Simulation summary

| Crystal | Space group | experiment | Theory | Result |
|---|---|---|---|---|
| Li2CaBi2 | I4/mmm | - | r2SCAN+rVV10 | density 6.10 g/cm³; cohesive energy 2.75 eV/atom; states at Fermi level 0.286 per eV per atom |
| Y2Zn3Sn | P3m1 | - | r²SCAN | density 6.38 g/cm³; energy above competing phases 1 meV/atom; cohesive energy 3.23 eV/atom; states at Fermi level 0.16 per eV per atom |
| Rb2PbBr6 | I4/m | - | r²SCAN | density 4.43 g/cm³; energy above competing phases 30 meV/atom; cohesive energy 2.63 eV/atom |
| Mg2OsH6 | Fm-3m, no. 225 | - | r²SCAN | density 5.55 g/cm³; energy above competing phases -122 meV/atom; cohesive energy 3.24 eV/atom |
| K3Ba2Sb3 | I-42m | - | r2SCAN+rVV10 | density 3.87 g/cm³; energy above competing phases 36 meV/atom; cohesive energy 2.83 eV/atom |
| LiCu2Al | Fm-3m | - | r2SCAN+rVV10 | density 5.45 g/cm³; energy above competing phases -11 meV/atom; cohesive energy 3.60 eV/atom; states at Fermi level 0.26 per eV per atom |
| PdInPb | F-43m, no. 216 | - | r²SCAN | density 10.02 g/cm³; energy above competing phases 55 meV/atom; cohesive energy 3.44 eV/atom; states at Fermi level 0.37 per eV per atom |
| Na2PdPt2Se4 | Fmmm, no. 69 | - | r2SCAN+rVV10 | density 6.98 g/cm³; cohesive energy 3.89 eV/atom |
| BaNbO2N | Pmc21, no. 26 | - | r2SCAN+rVV10 | density 6.46 g/cm³; energy above competing phases -51 meV/atom; cohesive energy 6.51 eV/atom |
| NaPdH | P4/mmm, no. 123 | - | r²SCAN | density 5.24 g/cm³; energy above competing phases 51 meV/atom; cohesive energy 2.73 eV/atom; states at Fermi level 0.13 per eV per atom |
| Na3AlP2 | Ibam, no. 72 | density = 1.94 g/cm³ (orthorhombic, X-ray density) | r2SCAN+rVV10 | density 1.99 g/cm³; energy above competing phases -62 meV/atom; cohesive energy 3.01 eV/atom |
| SrNiAsH2 | P63/mmc, no. 194 | - | r²SCAN | density 5.50 g/cm³; energy above competing phases -19 meV/atom; cohesive energy 3.42 eV/atom; states at Fermi level 0.26 per eV per atom |
| K3TmU3O12 | R-3m, no. 166 | - | r²SCAN | density 6.50 g/cm³; energy above competing phases 34 meV/atom |
| Ba3Ir(CN)3 | P63/m, no. 176 | - | r²SCAN | density 5.26 g/cm³; energy above competing phases -129 meV/atom; cohesive energy 5.83 eV/atom |
| RuGaAl | P4/nmm, no. 129 | - | r2SCAN+rVV10 | density 7.97 g/cm³; cohesive energy 5.05 eV/atom; states at Fermi level 0.063 per eV per atom |
| Zr5Pb3Sb | P63/mcm, no. 193 | - | r²SCAN | density 9.57 g/cm³; energy above competing phases -2 meV/atom; cohesive energy 4.88 eV/atom; states at Fermi level 0.41 per eV per atom |
| LaOI | P4/nmm | - | optB86b-vdW | density 5.99 g/cm³; energy above competing phases -221 meV/atom |
| KPd3As4 | P6/mmm, no. 191 | - | GGA-PBE | density 5.09 g/cm³; energy above competing phases 148 meV/atom; cohesive energy 3.23 eV/atom; states at Fermi level 0.50 per eV per atom |
| Lu2Mg3Pd5 | R-3m, no. 166 | - | r²SCAN | density 8.97 g/cm³; energy above competing phases 8 meV/atom; cohesive energy 4.23 eV/atom; states at Fermi level 0.45 per eV per atom |
| KNaBi2 | P21/c | - | r2SCAN+rVV10 | density 5.54 g/cm³; energy above competing phases 34 meV/atom; cohesive energy 2.19 eV/atom |
| CsBeNbO4 | F-43m, no. 216 | - | r2SCAN+rVV10 | density 3.88 g/cm³; energy above competing phases 55 meV/atom; cohesive energy 6.05 eV/atom |
| KPo2 | Fd-3m | - | r²SCAN | density 6.47 g/cm³; energy above competing phases 170 meV/atom; cohesive energy 2.21 eV/atom; states at Fermi level 0.40 per eV per atom |
| Ti5Mo9P7 | P-6, no. 174 | - | GGA-PBEsol | density 7.27 g/cm³; states at Fermi level 0.91 per eV per atom |
| NaSrAs | P-62m, no. 189 | - | r2SCAN+rVV10 | density 3.85 g/cm³; energy above competing phases -78 meV/atom; cohesive energy 3.12 eV/atom |